AgO (argentic oxide) [P4$_{2}$/mmc, #131] (relaxed using the r2SCAN functional) was studied in r2SCAN + Boltzmann transport with a constant mean free path (remark: this method missed its lab check; the bands' parts of the mean Hall coefficient nearly cancel, so unequal scattering could change even its sign), where its 1/(e·abs(mean R$_{H}$)) at 295 K equals 6.74 ×10²² cm⁻³ and its Hall mobility per nanometre of carrier mean free path (T = 295 K) equals 0.525 cm² V⁻¹ s⁻¹.

yttrium copper silicide (Y$_{3}$Cu$_{4}$Si$_{4}$) [Immm, #71] (r2SCAN-relaxed structure, a < b < c) was studied in LAK + Boltzmann transport with a constant mean free path (remark: the same calculation in r2SCAN missed its lab check; so anisotropic that a polycrystal's value can lie far from the mean), where its 1/(e·abs(mean R$_{H}$)) at 295 K equals 0.789 ×10²² cm⁻³ and its Hall mobility per nanometre of carrier mean free path (T = 295 K) equals 2.61 cm² V⁻¹ s⁻¹.

Within PBEsol + Boltzmann transport with a constant mean free path, calcium zinc silicide (CaZn$_{2}$Si$_{2}$) [I4/mmm, #139] (relaxed using the r2SCAN functional) (remark: the same calculation in r2SCAN missed its lab check) is found to have a 1/(e·abs(mean R$_{H}$)) at 295 K of 19.9 ×10²² cm⁻³ and a Hall mobility per nanometre of carrier mean free path (T = 295 K) of 0.137 cm² V⁻¹ s⁻¹.

Within r2SCAN+SOC + Boltzmann transport with a constant mean free path, intermetallic Li$_{13}$Sn$_{5}$ [P$\bar{3}$m1, #164] (relaxed using the r2SCAN functional) (remark: the same calculation in r2SCAN missed its lab check; so anisotropic that a polycrystal's value can lie far from the mean) is found to have a 1/(e·abs(mean R$_{H}$)) at 295 K of 1.53 ×10²² cm⁻³ and a Hall mobility per nanometre of carrier mean free path (T = 295 K) of 1.58 cm² V⁻¹ s⁻¹.

Within PBEsol + Boltzmann transport with a constant mean free path, intermetallic SrPd$_{2}$Bi$_{2}$ [P4/nmm, #129] (relaxed using the r2SCAN functional) (remark: the same calculation in r2SCAN missed its lab check; without dispersion, so weakly bound layers or chains may lie too far apart; so anisotropic that a polycrystal's value can lie far from the mean) is found to have a 1/(e·abs(mean R$_{H}$)) at 295 K of 2.10 ×10²² cm⁻³ and a Hall mobility per nanometre of carrier mean free path (T = 295 K) of 1.55 cm² V⁻¹ s⁻¹.

NiAs-type PtSb [P6$_{3}$/mmc, #194] (relaxed using the r2SCAN functional) was studied in PBEsol + Boltzmann transport with a constant mean free path (remark: the same calculation in r2SCAN missed its lab check), where its 1/(e·abs(mean R$_{H}$)) at 295 K equals 4.70 ×10²² cm⁻³ and its Hall mobility per nanometre of carrier mean free path (T = 295 K) equals 1.28 cm² V⁻¹ s⁻¹.

B2 ScAl (relaxed using the r2SCAN functional) was studied in r2SCAN + Boltzmann transport with a constant mean free path (remark: this method missed its lab check; the bands' parts of the mean Hall coefficient nearly cancel, so unequal scattering could change even its sign), where its 1/(e·abs(mean R$_{H}$)) at 295 K equals 9.06 ×10²² cm⁻³ and its Hall mobility per nanometre of carrier mean free path (T = 295 K) equals 0.350 cm² V⁻¹ s⁻¹.

Within PBEsol + Boltzmann transport with a constant mean free path, AlB2 [P6/mmm] (r2SCAN structure) (remark: the same calculation in r2SCAN missed its lab check) is found to have a 1/(e·abs(mean R$_{H}$)) at 295 K of 5.01 ×10²² cm⁻³ and a Hall mobility per nanometre of carrier mean free path (T = 295 K) of 1.39 cm² V⁻¹ s⁻¹.

Within r2SCAN+SOC + Boltzmann transport with a constant mean free path, intermetallic LaAuIn [P$\bar{6}$2m, #189] (relaxed using the r2SCAN functional) (remark: the same calculation in r2SCAN missed its lab check; so anisotropic that a polycrystal's value can lie far from the mean) is found to have a 1/(e·abs(mean R$_{H}$)) at 295 K of 0.835 ×10²² cm⁻³ and a Hall mobility per nanometre of carrier mean free path (T = 295 K) of 2.58 cm² V⁻¹ s⁻¹.

Within r2SCAN+SOC + Boltzmann transport with a constant mean free path, nickel hafnium antimonide (Ni$_{2}$HfSb) [P6$_{3}$/mmc, #194] (relaxed using the r2SCAN functional) (remark: the same calculation in r2SCAN missed its lab check; so anisotropic that a polycrystal's value can lie far from the mean) is found to have a 1/(e·abs(mean R$_{H}$)) at 295 K of 2.00 ×10²² cm⁻³ and a Hall mobility per nanometre of carrier mean free path (T = 295 K) of 1.99 cm² V⁻¹ s⁻¹.

Within HSE06 + Boltzmann transport with a constant mean free path, lutetium copper silicide (LuCu$_{2}$Si$_{2}$) [I4/mmm, #139] (relaxed using the r2SCAN functional) (remark: the same calculation in r2SCAN missed its lab check) is found to have a 1/(e·abs(mean R$_{H}$)) at 295 K of 3.34 ×10²² cm⁻³ and a Hall mobility per nanometre of carrier mean free path (T = 295 K) of 1.02 cm² V⁻¹ s⁻¹.

Zr$_{5}$Sb$_{3}$As [P6$_{3}$/mcm, #193] (relaxed using the r2SCAN functional) was studied in PBEsol + Boltzmann transport with a constant mean free path (remark: the same calculation in r2SCAN missed its lab check), where its 1/(e·abs(mean R$_{H}$)) at 295 K equals 2.02 ×10²² cm⁻³ and its Hall mobility per nanometre of carrier mean free path (T = 295 K) equals 1.68 cm² V⁻¹ s⁻¹.

B2 CaHg (relaxed using the r2SCAN functional) was studied in r2SCAN+SOC + Boltzmann transport with a constant mean free path (remark: the same calculation in r2SCAN missed its lab check; the mean Hall coefficient's sign depends on the scattering that is assumed), where its 1/(e·abs(mean R$_{H}$)) at 295 K equals 57.3 ×10²² cm⁻³ and its Hall mobility per nanometre of carrier mean free path (T = 295 K) equals 0.0895 cm² V⁻¹ s⁻¹.

cesium rhodium arsenide (CsRh$_{2}$As$_{2}$) [I4/mmm, #139] (relaxed using the r2SCAN functional) was studied in LAK + Boltzmann transport with a constant mean free path (remark: the same calculation in r2SCAN missed its lab check; so anisotropic that a polycrystal's value can lie far from the mean), where its 1/(e·abs(mean R$_{H}$)) at 295 K equals 0.735 ×10²² cm⁻³ and its Hall mobility per nanometre of carrier mean free path (T = 295 K) equals 3.11 cm² V⁻¹ s⁻¹.

Within HSE06 + Boltzmann transport with a constant mean free path, intermetallic YNiAl$_{3}$ [Pnma, #62] (r2SCAN-relaxed structure, b < a < c) (remark: the same calculation in r2SCAN missed its lab check; so anisotropic that a polycrystal's value can lie far from the mean) is found to have a 1/(e·abs(mean R$_{H}$)) at 295 K of 2.15 ×10²² cm⁻³ and a Hall mobility per nanometre of carrier mean free path (T = 295 K) of 1.51 cm² V⁻¹ s⁻¹.

niobium rhenium silicide (NbReSi) [P$\bar{6}$2m, #189] (relaxed using the r2SCAN functional) was studied in HSE06 + Boltzmann transport with a constant mean free path (remark: the same calculation in r2SCAN missed its lab check; so anisotropic that a polycrystal's value can lie far from the mean), where its 1/(e·abs(mean R$_{H}$)) at 295 K equals 2.53 ×10²² cm⁻³ and its Hall mobility per nanometre of carrier mean free path (T = 295 K) equals 1.27 cm² V⁻¹ s⁻¹.